First-principles data

| crystal | space group | functional | result |
|---|---|---|---|
| Y-Rh-Al compound Y2Rh3Al | R-3m, #166 | r2SCAN meta-GGA | average QTAIM charge of Y 1.59 e; average QTAIM charge of Rh -1.60 e; average QTAIM charge of Al 1.63 e |
| MgO8RaSi2Sr2 | P-3m1, #164 | r2SCAN meta-GGA | average QTAIM charge of Ra 1.65 e; average QTAIM charge of Sr 1.63 e; average QTAIM charge of Mg 1.78 e; average QTAIM charge of Si 3.29 e; average QTAIM charge of O -1.66 e |
| lead gold iodide (Pb2AuI7) | P-1, #2 | r2SCAN+rVV10 | average QTAIM charge of Pb 1.03 e; average QTAIM charge of Au 0.15 e; average QTAIM charge of I -0.32 e |
| cesium potassium iodide (Cs2KI3) | P-3m1, #164 | r2SCAN+rVV10 | average QTAIM charge of Cs 0.81 e; average QTAIM charge of K 0.84 e; average QTAIM charge of I -0.82 e |
| InSnICl2 | P1 | r2SCAN+rVV10 | average QTAIM charge of In 0.74 e; average QTAIM charge of Sn 1.18 e; average QTAIM charge of I -0.49 e; average QTAIM charge of Cl -0.71 e |
| sodium silver tin iodide (NaAgSn2I6) | R3, #146 | r2SCAN+rVV10 | average QTAIM charge of Na 0.86 e; average QTAIM charge of Ag 0.42 e; average QTAIM charge of Sn 0.99 e; average QTAIM charge of I -0.54 e |
| rubidium praseodymium sulfide (RbPrS2) | R-3m, #166 | r2SCAN+rVV10 | average QTAIM charge of Rb 0.80 e; average QTAIM charge of Pr 1.97 e; average QTAIM charge of S -1.39 e |
| F2Li2MnO8P2V | P-1, #2 | r2SCAN+U | average QTAIM charge of Li 0.91 e; average QTAIM charge of Mn 1.98 e; average QTAIM charge of V 2.08 e; average QTAIM charge of P 3.89 e; average QTAIM charge of O -1.51 e; average QTAIM charge of F -0.79 e |
| Ag2S2Se2SiSr | C2, #5 | r2SCAN meta-GGA | average QTAIM charge of Ag 0.35 e; average QTAIM charge of Sr 1.59 e; average QTAIM charge of Si 2.47 e; average QTAIM charge of Se -1.12 e; average QTAIM charge of S -1.26 e |
| Rb3TcF8 | P63mc | r2SCAN meta-GGA | average QTAIM charge of Rb 0.92 e; average QTAIM charge of Tc 2.69 e; average QTAIM charge of F -0.68 e |
| irarsite (AsIrS) | P213, #198 | r2SCAN meta-GGA | average QTAIM charge of Ir 0.12 e; average QTAIM charge of As 0.39 e; average QTAIM charge of S -0.50 e |
| Cs2Ga2P2S9 | Pmn21 | r2SCAN+rVV10 | average QTAIM charge of Cs 0.85 e; average QTAIM charge of Ga 1.30 e; average QTAIM charge of P 1.66 e; average QTAIM charge of S -0.84 e |
| Hf3CP | Cmcm | r2SCAN meta-GGA | average QTAIM charge of Hf 1.41 e; average QTAIM charge of C -2.26 e; average QTAIM charge of P -1.96 e |
| C4H10N8O6Sr | P-1, #2 | r2SCAN+rVV10 | average QTAIM charge of Sr 1.71 e; average QTAIM charge of C 1.44 e; average QTAIM charge of O -1.28 e; average QTAIM charge of N -0.64 e; average QTAIM charge of H 0.53 e |
| Rb2K2BeP2 | R-3m | r2SCAN+rVV10 | average QTAIM charge of Rb 0.73 e; average QTAIM charge of K 0.75 e; average QTAIM charge of Be 1.50 e; average QTAIM charge of P -2.23 e |
| HfZrInC | R3m | r2SCAN meta-GGA | average QTAIM charge of Hf 1.65 e; average QTAIM charge of Zr 1.50 e; average QTAIM charge of In -0.89 e; average QTAIM charge of C -2.26 e |
| Fr3Bi2Cl9 | P-3m1 | r2SCAN+rVV10 | average QTAIM charge of Fr 0.89 e; average QTAIM charge of Bi 1.71 e; average QTAIM charge of Cl -0.68 e |
| yttrium zirconium silicide (YZrSi2) | Pmc21, #26 | r2SCAN meta-GGA | average QTAIM charge of Y 1.51 e; average QTAIM charge of Zr 1.26 e; average QTAIM charge of Si -1.38 e |
| lanthanum manganese arsenide (LaMn2As2) | I4/mmm, #139 | r2SCAN meta-GGA | average QTAIM charge of La 1.50 e; average QTAIM charge of Mn 0.68 e; average QTAIM charge of As -1.43 e |
| barium iridium germanide (Ba3Ir4Ge16) | I4/mmm, #139 | r2SCAN meta-GGA | average QTAIM charge of Ba 1.29 e; average QTAIM charge of Ir -1.07 e; average QTAIM charge of Ge 0.03 e |
| IrZnGe | P4/nmm | r2SCAN meta-GGA | average QTAIM charge of Ir -0.81 e; average QTAIM charge of Zn 0.52 e; average QTAIM charge of Ge 0.29 e |
| Ba-Al compound Ba3Al5 | P63/mmc, #194 | r2SCAN meta-GGA | average QTAIM charge of Ba 1.07 e; average QTAIM charge of Al -0.64 e |
| potassium nickel uranium sulfide (KNiUS4) | P21/m, #11 | r2SCAN meta-GGA | average QTAIM charge of K 0.84 e; average QTAIM charge of Ni 0.61 e; average QTAIM charge of U 2.13 e; average QTAIM charge of S -0.90 e |
| iron silicide (Fe5Si3) | I4/mcm, #140 | r2SCAN meta-GGA | average QTAIM charge of Fe 0.08 e; average QTAIM charge of Si -0.13 e |